First-principles data

## WVSiGe in Pmm2
r2SCAN meta-GGA results
theoretical bandgap: 0.00 eV